Calculated properties

With HSE06+D3, we obtain for NbTaI₆Br₂ (No. 5) a crystallographic density D_x of 5.498 g/cm^3, a mean nearest-neighbor separation of 2.671 angstrom, a unit-cell edge length a of 13.42 angstrom, a b lattice parameter of 7.522 angstrom, a c-axis length of 9.451 angstrom and a lattice parameter β (conventional cell) of 130.8 °. Calculations on SrCaMgPBi (No. 36) with HSE06 yield a crystallographic density D_x of 4.436 g/cm^3, a mean nearest-neighbor separation of 2.816 angstrom, a unit-cell edge length a of 4.461 angstrom, a b lattice parameter of 16.86 angstrom, a c-axis length of 7.807 angstrom and an average distance from Bi to its 8 nearest neighbors of 3.248 angstrom. With r2SCAN, we obtain for Hg₂MgS₃ (No. 36) a crystallographic density D_x of 5.805 g/cm^3, a mean nearest-neighbor separation of 2.485 angstrom, a unit-cell edge length a of 12.37 angstrom, a b lattice parameter of 7.147 angstrom, a c-axis length of 6.752 angstrom and an average distance from Mg to its 4 nearest neighbors of 2.445 angstrom. With r2SCAN, we obtain for GaAlAg₂S₄ (No. 82) a crystallographic density D_x of 4.291 g/cm^3, a mean nearest-neighbor separation of 2.336 angstrom, a unit-cell edge length a of 5.737 angstrom, a c-axis length of 10.36 angstrom, an average distance from Ga to its 4 nearest neighbors of 2.285 angstrom and an average distance from Al to its 4 nearest neighbors of 2.258 angstrom. With r2SCAN, we obtain for GaCuGe₃ (No. 152) a crystallographic density D_x of 6.618 g/cm^3, a mean nearest-neighbor separation of 2.499 angstrom, a unit-cell edge length a of 6.130 angstrom, a c-axis length of 8.122 angstrom, an average distance from Ge to its 8 nearest neighbors of 2.775 angstrom and an average distance from Ga to its 8 nearest neighbors of 2.789 angstrom. With HSE06, we obtain for Hg₂CdSnS₄ (No. 82) a crystallographic density D_x of 5.687 g/cm^3, a mean nearest-neighbor separation of 2.597 angstrom, a unit-cell edge length a of 6.053 angstrom, a c-axis length of 12.12 angstrom, an average distance from Hg to its 4 nearest neighbors of 2.579 angstrom and an average distance from Cd to its 4 nearest neighbors of 2.568 angstrom. With r2SCAN, we obtain for LaNi2PN (Cmcm) a crystallographic density D_x of 7.299 g/cm^3, a mean nearest-neighbor separation of 2.171 angstrom, a unit-cell edge length a of 3.635 angstrom, a b lattice parameter of 11.19 angstrom, a c-axis length of 6.742 angstrom and an average distance from P to its 6 nearest neighbors of 2.318 angstrom. Calculations on GaZn₂Ti₂Zr₂Si (No. 21) with PBEsol yield a crystallographic density D_x of 6.495 g/cm^3, a mean nearest-neighbor separation of 2.811 angstrom, an average distance from Ga to its 12 nearest neighbors of 2.846 angstrom and an average distance from Si to its 12 nearest neighbors of 2.838 angstrom. With HSE06, we obtain for GaGe3C3N (Pm) a crystallographic density D_x of 5.965 g/cm^3, a mean nearest-neighbor separation of 1.952 angstrom, a unit-cell edge length a of 5.265 angstrom, a b lattice parameter of 3.211 angstrom, a c-axis length of 5.561 angstrom and a lattice parameter β (conventional cell) of 90.09 °. Calculations on Pt₃PdNb₆Ta₆ (No. 146) with r2SCAN yield a crystallographic density D_x of 14.03 g/cm^3, a mean nearest-neighbor separation of 2.650 angstrom, a unit-cell edge length a of 7.307 angstrom, a c-axis length of 17.93 angstrom, an average distance from Pt to its 12 nearest neighbors of 2.889 angstrom and an average distance from Pd to its 12 nearest neighbors of 2.897 angstrom. Calculations on La3LuCo2Sn5 (Cm) with r2SCAN yield a crystallographic density D_x of 7.829 g/cm^3, a mean nearest-neighbor separation of 2.810 angstrom, a unit-cell edge length a of 14.24 angstrom, a b lattice parameter of 4.529 angstrom, a c-axis length of 11.00 angstrom and a lattice parameter β (conventional cell) of 128.8 °. Calculations on ScGaO₃ (No. 161) with r2SCAN yield a crystallographic density D_x of 5.056 g/cm^3, a mean nearest-neighbor separation of 1.964 angstrom, a unit-cell edge length a of 5.182 angstrom, a c-axis length of 13.78 angstrom and an average distance from Sc to its 6 nearest neighbors of 2.123 angstrom. Calculations on BiSc₄Te₂Se (No. 139) with r2SCAN yield a crystallographic density D_x of 6.050 g/cm^3, a mean nearest-neighbor separation of 2.833 angstrom, a unit-cell edge length a of 5.831 angstrom, a c-axis length of 11.67 angstrom, an average distance from Te to its 6 nearest neighbors of 2.922 angstrom and an average distance from Se to its 6 nearest neighbors of 2.842 angstrom. Calculations on Cu₄Ac₄O₄Se₃S (No. 107) with HSE06 yield a crystallographic density D_x of 8.097 g/cm^3, a mean nearest-neighbor separation of 2.451 angstrom, a unit-cell edge length a of 5.867 angstrom, a c-axis length of 17.82 angstrom, an average distance from S to its 4 nearest neighbors of 2.401 angstrom and an average distance from Se to its 4 nearest neighbors of 2.547 angstrom. Calculations on Ni₂Ru₄ScHf₅ (No. 139) with PBEsol yield a crystallographic density D_x of 12.53 g/cm^3, a mean nearest-neighbor separation of 2.748 angstrom, a unit-cell edge length a of 4.509 angstrom, a c-axis length of 19.02 angstrom, an average distance from Sc to its 8 nearest neighbors of 2.781 angstrom and an average distance from Hf to its 8 nearest neighbors of 2.751 angstrom. Calculations on Ge2SnSiO8 (Imm2) with PBEsol yield a crystallographic density D_x of 5.983 g/cm^3, a mean nearest-neighbor separation of 1.849 angstrom, a unit-cell edge length a of 6.254 angstrom, a b lattice parameter of 6.372 angstrom, a c-axis length of 5.852 angstrom and an average distance from Si to its 6 nearest neighbors of 1.823 angstrom.